First-principles data

amorphous InGaZnO4 of low density (5.24 g/cm³), O atom (bonded to 1 In and 2 Ga; to 2 In and 2 Ga without the defect; 3.05 Å from the defect) at an O vacancy holding one H (charge +1; as H on metal; the missing O was bonded to 2 In and 2 Zn; nearest metals In at 2.2 Å, Zn at 2.3 Å, Zn at 3.2 Å, In at 3.3 Å and Ga at 3.5 Å)
functional: DFT-r2SCAN
remark: such values missed their lab check; a learned potential made the glass; includes a lasting rearrangement of the glass
¹⁷O quadrupolar coupling constant C_Q: 4.43 MHz
EFG asymmetry parameter η: 0.33